First-principles data

Task: estimate the DFT (r2SCAN) result for nitrogen replacing oxygen (N_O) in monoclinic zirconium(IV) oxide in P21/c (on the O site with 3 Zr neighbours at a mean 2.09 Å, net spin 0 μB at charge +5 and 1 μB at charge +4) (remark: it has rearranged away from the named sites; a lower electronic state was found; the host also self-traps holes; such energies were too low in their lab check).
Answer: vertical hole photoionization energy of the defect in charge state +5 1.38 eV